Computed values

When dimethylbis(methylcyclopentadienyl)hafnium adsorbed on a full inhibitor layer of (dimethylamino)trimethylsilane (bound by SiMe3(NMe2) + H* → SiC3H9* + C2H7N; 2.5 per nm²) on amorphous HfO2 with 6.7 OH per nm² (1.19 nm² cell) is calculated with transition-state theory on optB88-vdW//r²SCAN+rVV10 (remark: not checked against measurements; one patch of a glass that a learned potential made; with estimated vibrations), the Arrhenius parameter Ea of molecular desorption at 250 °C is 0.90 eV, the log10 of the rate constant for non-dissociative desorption in s⁻¹ at 150 °C is 7.6, the log10 of the rate constant for non-dissociative desorption in s⁻¹ at 250 °C is 9.7 and the log10 of the rate constant for non-dissociative desorption in s⁻¹ at 350 °C is 11.0.
When polar orthorhombic (Pca21) HfO2 with Cd on 3.12% of the cation sites and compensating vacancies on 1.56% of the O sites (fully relaxed, one Hf31CdO63 special quasirandom structure (SQS), single-domain, x_1 along the long axis and x_3 along P, with P referenced to fluorite) is calculated with DFT-LDA (remark: not checked against measurements), the piezoelectric stress coefficient e33 is -1.33 C/m², the piezoelectric stress coefficient e31 is -1.10 C/m², the piezoelectric stress coefficient e32 is -1.34 C/m², the piezoelectric stress coefficient e15 is -0.11 C/m² and the piezoelectric stress coefficient e24 is 0.66 C/m².
When interstitial Fe in 3C-SiC (space group F-43m) (neutral, 2 unpaired electrons) is calculated with HSE06 (partly with r²SCAN force constants) + T-matrix (remark: not checked against measurements; leaves out scattering by the defect's spin or reorientation; from a small supercell, whose images affect the defect strongly), the phonon-scattering resonance frequency f_res is 4.8 THz.
When Gd-doped, O-deficient anatase TiO2 (2 Gd_Ti + 1 V_O in 12 f.u.) (lowest-energy configuration found, zero stress, space group P1) is calculated with r²SCAN+rVV10 (remark: not checked against measurements; the anatase cell is partly reconstructed), the lattice constant along the shortest axis is 3.601 Å, the length of the second-longest cell vector is 3.626 Å, the largest of the lattice constants a, b and c is 10.785 Å, the cell volume per formula unit is 34.20 Å^3 and the maximum ionic displacement relative to the ideal sites is 1.33 Å.
When an In atom (bonded to 6 O; 3.62 Å from the defect) at an O vacancy (charge 0; the missing O was bonded to 1 In and 2 Zn; nearest metals In at 1.2 Å, Zn at 2.3 Å, Zn at 2.4 Å, In at 3.0 Å and Zn at 3.1 Å) in amorphous mixed oxide of indium, gallium and zinc in the atomic proportions 2:1:3 is calculated with LAK on r²SCAN geometries (remark: such values missed their lab check, which had only other elements; a learned potential made the glass; includes a lasting rearrangement of the glass), the ¹¹⁵In NMR quadrupolar coupling parameter C_Q is -232 MHz.
When 6L-WSe2 in the AbA-BcB-AbA-BcB-AbA-BcB configuration (stacking notation starts at the bottom, capitals mark anions) is calculated with r²SCAN+rVV10 (remark: not checked against measurements), the wavefunction weight on layer 6 from the bottom at the valence band edge Ev is 3 %, the E_CBM(0.56 Γ→K) − E_vac (top side) is -3.849 eV, the layer-projected weight of the conduction band minimum (CBM) on layer 1 from the bottom is 6 %, the layer-projected weight of the conduction band minimum (CBM) on layer 2 from the bottom is 15 %, the layer-projected weight of the conduction band minimum (CBM) on layer 3 from the bottom is 30 % and the layer-projected weight of the conduction band minimum (CBM) on layer 4 from the bottom is 24 %.
When a free-standing 0.63 nm thick (100) film of Mo (space group Im-3m) (4 atomic layers, with 10.1 H atoms/nm² adsorbed in an ordered layer on the top face, 300 K, current along [011]) is calculated with r²SCAN (remark: not checked against measurements; for the clean film: magnetic here, unlike the bulk, perhaps spuriously; for the clean film: functionals differ widely on its moments), the ballistic conductance relative to the clean film along the same crystal direction is 0.929.
We ran PBEsol ΔSCF on r²SCAN+rVV10 geometries on a surface Si atom (bonded to 3 Co and 2 Si, and to N of the adsorbate; 0.1 Å above the adsorbate-free surface's top heavy atom; one of 3 alike) beside intact adsorbed Zr(NMe2)4 on adsorbate-free (111) surface of CoSi2 with Si/Co/Si as its top three atomic layers (surface coverage 0.91 nm⁻²) (remark: its lab check passed, but had no case like this) and found that its Si 2p3/2 XPS peak position on a Fermi-referenced binding-energy scale calibrated with one measured line is 99.54 eV and its ΔEB(Si 2p3/2) relative to the substrate line is -0.04 eV.
We ran HSE06 on r²SCAN+rVV10 geometries on wurtzite GaN ((0001) film at -3% biaxial strain, lowest unconstrained path found for polarization reversal in 48 formula units) and found that its calculated electronic band gap (at the transition state) is 3.36 eV.
We ran r²SCAN on the O-site N dopant in low-density a-InGaZnO4 (4.75 g/cc) (in place of an O atom that had two Ga neighbors at 1.83 and 1.85 Å and one Zn neighbor at 1.90 Å) (remark: a learned potential made the glass; not checked against measurements, and a related check on crystals missed; a single hole may be bound too weakly; one site in one model; in a larger cell the conduction band may take its electrons) and found that its transition level ε(0/-) measured down from the CBM is 0.07 eV and its transition level ε(0/-) measured from the VBM is 1.43 eV.
We ran ωB97M-V//ωB97X-D3(BJ) on the post-reactive complex for ZrF4 + AlH(CH3)2 → ZrHF3 + Al(CH3)2F (ligand exchange, gas phase) (in the singlet electronic state) (remark: not checked against measurements) and found that its ΔH(298 K) relative to separated reactants is -121.7 kJ/mol.
When gaseous SiH3(OH)⁺ (doublet, cation of: silanol) is calculated with ωB97X-D3(BJ), the shortest center-to-ligand Si-H distance is 1.457 Å, the longest center-to-ligand Si–H distance is 1.579 Å, the Si–O separation is 1.578 Å, the smallest angle subtended at silicon by two bonded hydrogen atoms is 64 °, the maximum bond angle θ(H-Si-H) is 118 ° and the narrowest H–Si–O angle is 115 °.
We ran RPBE + transition-state theory with a kT/h prefactor on a regular In-O bond near the interface of amorphous Al2O3 on amorphous InGaZn4O7 (2.0 Å into the amorphous InGaZn4O7 from interface 2, total charge 0, reaction: In-O + H2 → In-H + H-O) (remark: one path at one site in one model; not checked against measurements) and found that its order of magnitude, log10(k/s⁻¹), of the forward rate with zero-point vibrational energy correction at 125 °C is 1.0, its order of magnitude, log10(k/s⁻¹), of the forward rate with zero-point vibrational energy correction at 400 °C is 6.1, its log10(k_rev/s⁻¹) with zero-point energy correction at 125 °C is 9.3 and its log10(k_rev/s⁻¹) with zero-point energy correction at 400 °C is 11.0.
We ran HSE06+rVV10 on r²SCAN+rVV10 geometries on free-standing monolayer 1H-WS2 with one S vacancy in the upper face (in a periodic sheet of 80 atoms) and found that its highest filled level relative to the vacuum (upper face) is -6.20 eV and its lowest empty level relative to the vacuum (upper face) is -4.24 eV.
When one Ar atom in non-crystalline HfSiO4 (at one supercell's bottleneck, ringed by 2 Hf, 6 Si and 8 O atoms and centred 1.48 Å from the nearest atom of the empty host, with a closest Ar–O contact of 2.48 Å) is calculated with r²SCAN+rVV10 (remark: a learned potential made the glass; bonds of the glass change), the hopping distance for the barrier crossing is 4.4 Å, the Δr_max of the glass atoms (initial to final state of the jump) is 0.3 Å, the barrier height of that single hop above the higher of its two minima, at coarser numerical settings is 0.97 eV and the energy barrier for that single jump from its lower-energy side at coarser settings is 1.00 eV.
When an O atom (bonded to 2 In and 2 Zn; 2.43 Å from the defect) at an O vacancy (charge +2; the missing O was bonded to 3 In; nearest metals In at 2.1 Å, In at 2.3 Å, In at 2.9 Å, Zn at 2.9 Å and Zn at 3.1 Å) in a-In-Zn-O (cation ratio In:Zn = 1:5) is calculated with HSE06 on r²SCAN geometries (remark: such values missed their lab check; a learned potential made the glass; includes a lasting rearrangement of the glass), the ¹⁷O C_Q is 4.47 MHz.